First-principles data

Within DFT (r2SCAN), Ti0.5Al0.5 glass (remark: a learned potential made the glass; some cells are partly ordered; this method failed its lab check) is found to have a total thermal conductivity at 100 K of 1.71 W/m·K, a total thermal conductivity at 150 K of 2.44 W/m·K, a total thermal conductivity at 200 K of 3.09 W/m·K, a total thermal conductivity at 250 K of 3.71 W/m·K, a total thermal conductivity at 400 K of 5.50 W/m·K and a total thermal conductivity at 500 K of 6.71 W/m·K.
Within DFT (r2SCAN), amorphous Ti56Zr32Al12 (remark: a learned potential made the glass; some cells are partly ordered; this method failed its lab check) is found to have a total thermal conductivity at 600 K of 9.25 W/m·K.
Si27Ti43Zr30 glass was studied in DFT (r2SCAN) (remark: a learned potential made the glass; this method failed its lab check), where its total thermal conductivity at 600 K equals 8.10 W/m·K.
Cu23Mo58Zr19 glass was studied in DFT (r2SCAN) (remark: a learned potential made the glass; this method failed its lab check), where its total thermal conductivity at 100 K equals 2.41 W/m·K, its total thermal conductivity at 150 K equals 3.43 W/m·K, its total thermal conductivity at 200 K equals 4.40 W/m·K, its total thermal conductivity at 250 K equals 5.36 W/m·K, its total thermal conductivity at 400 K equals 8.22 W/m·K and its total thermal conductivity at 500 K equals 10.2 W/m·K.